We ran r²SCAN+rVV10 on the reaction O-Ta(OEt)4* + H2O → O-Ta(OH)(OEt)3* + EtOH (co-reactant's ligand exchange; following O-H* + Ta(OEt)5 → O-Ta(OEt)4* + EtOH; the grafted Ta is bonded to one O and one OH of the surface) on α-cristobalite SiO2(101) at a hydroxyl coverage of 4.9 nm⁻² (one OH per silanol Si) (simulation cell of area 1.63 nm²) (remark: charges from the smooth valence density) and found that its AIM charge of the reacting Ta atom in the transition structure is 2.97 e.